Compound, Space group, Method, Result
Co4 Mo1 Ta1, P-3m1, r²SCAN, Fermi-level DOS projected onto Ta 5d orbitals (per eV per Ta atom) 1.17; Fermi-level DOS projected onto Mo 4d orbitals (per eV per Mo atom) 0.98; Fermi-level DOS projected onto Co 3d orbitals (per eV per Co atom) 0.82
Sc4OsCu2Ga, R-3m, r²SCAN, avg. Bader vol. (Sc) 11.1 Å^3; avg. Bader vol. (Os) 28.9 Å^3; avg. Bader vol. (Cu) 19.8 Å^3; avg. Bader vol. (Ga) 25.5 Å^3
Nb1 Pt8, I4/mmm, r²SCAN, avg. Bader vol. (Nb) 11.1 Å^3; avg. Bader vol. (Pt) 16.0 Å^3
In3 La3 Zn1, C2/m, r²SCAN, enthalpy of formation -0.60 eV/atom
La3CoIn, R-3c, r²SCAN, 5s-projected electron count per In site in the occupied bands 1.3; mean energy of the filled indium 5s states measured from the Fermi level -4.87 eV; 5p-projected electron count per In site in the occupied bands 2.3; mean energy of the filled indium 5p states measured from the Fermi level -0.83 eV
Ir2 Zn3, C2/m, r²SCAN, interband part of Im ε(ω) at a photon energy of 0.5 eV 37; interband part of Im ε(ω) at a photon energy of 0.75 eV 41; interband part of Im ε(ω) at a photon energy of 1 eV 40; interband part of Im ε(ω) at a photon energy of 1.25 eV 35; interband part of Im ε(ω) at a photon energy of 1.5 eV 32; interband part of Im ε(ω) at a photon energy of 2 eV 24
Al1 Mn1 Ni1 Ti1, F-43m, r²SCAN, real part of the dielectric function at 633 nm -2.8; Im(ε) at 633 nm 26
As1 Mn1 Ti1, Pnma, r²SCAN, avg. Bader vol. (Ti) 10.8 Å^3; avg. Bader vol. (Mn) 12.6 Å^3; avg. Bader vol. (As) 20.4 Å^3
β-BFO, -, r2SCAN+U, 6s-projected electron count per Bi site in the occupied bands 1.8; mean energy of the filled bismuth 6s states measured from the valence band edge -8.49 eV; 6p-projected electron count per Bi site in the occupied bands 1.3; mean energy of the filled bismuth 6p states measured from the valence band edge -4.00 eV; 3d-projected electron count per Fe site in the occupied bands 5.7; mean energy of the filled iron 3d states measured from the valence band edge -5.85 eV
In1 Na1 O3 Rb2, Cmme, r2SCAN shifted to the HSE06 gap, direct absorption edge (α = 1 μm⁻¹) 3.29 eV; theoretical absorption onset relative to the band gap 0.05 eV; direct absorption edge (α = 10 μm⁻¹) 3.99 eV; direct-transition absorption coefficient α(589 nm) 0.00 per μm; ideal PCE at 0.5 μm absorber thickness (direct transitions only) 2.3 %
Hf2 Mn1 Zr1, P4/mmm, r²SCAN, density of states at the Fermi level 0.97 per eV per atom
Ga3 Mo1, C2/m, r²SCAN, real part of the dielectric function at 633 nm 23; Im(ε) at 633 nm 21
Ni2IrTe6, C2/m, r2SCAN+rVV10, avg. Bader vol. (Ni) 12.7 Å^3; avg. Bader vol. (Ir) 19.9 Å^3; avg. Bader vol. (Te) 27.4 Å^3
Hf1 Mn1 Ru1 Ti1, F-43m, r²SCAN, μ_0M_s 0.13 T; spin polarization at the Fermi level -75 %
Au1 Ga2 Ti3, P4/mmm, r²SCAN, N(E_F) including spin-orbit coupling 0.71 per eV per atom
Cu2 Sn2 Y1, C2/m, r²SCAN, 5p-projected electron count per Sn site in the occupied bands 3.1; mean energy of the filled tin 5p states measured from the Fermi level -3.21 eV
Hg1 Mg1 S2, R-3m, HSE06, theoretical minimum direct band gap 3.02 eV; theoretical band gap including spin-orbit coupling 2.46 eV; theoretical spin-orbit-corrected direct band-gap energy 3.02 eV
Ir1 Mg8, I4/mmm, r²SCAN, Fermi-level DOS projected onto Ir 5d orbitals (per eV per Ir atom) 0.39
P1 Pd5 V1, P4/mmm, r²SCAN, V/N 14.8 Å3/atom
Fe1 Mn2, I4/mmm, r²SCAN, hyperbolic window width 0.00 eV; interband ε_2 averaged over 800–2500 nm 41
In1 Nd3 S6, Pnnm, r²SCAN, minimum In–S interatomic distance 2.46 angstrom; minimum Nd–S interatomic distance 2.82 angstrom
Bi2 Ir1 Mg1 O6, P2_1/c, r²SCAN, density of states at the Fermi level 0.10 per eV per atom
ZnVSF5, P-1, r2SCAN+U, absolute value of eQV_zz/h at the sulfur nucleus 28.8 MHz; S NQR frequency ν_NQR (highest line) 15.9 MHz
Au2 F7 Rb1, C2/c, HSE06, theoretical minimum direct band gap 3.99 eV; theoretical band gap including spin-orbit coupling 3.84 eV; theoretical spin-orbit-corrected direct band-gap energy 3.88 eV